When the reaction O-AlMe(OiPr)* + O3 → O-Al(OiPr)(OOOMe)* (oxidant's insertion; following O-H* + AlMe2(OiPr) → O-AlMe(OiPr)* + CH4; the grafted Al is bonded to one O and one OH of the surface) on hydroxyl-terminated α-Al2O3(0001), 15.3 bridging OH per nm² (1.37 nm² cell) is calculated with RPBE//r²SCAN+rVV10 (remark: not checked against measurements), the energy of reaction, from isolated reactants to product is -2.40 eV and the reaction energy for the lowest-energy site found, from separated reactants to product is -2.68 eV.
We ran r²SCAN+rVV10 on bulk cubic (fluorite, Fm-3m) CeO2 (remark: not checked against measurements) and found that its volume per cation is 39.96 Å³.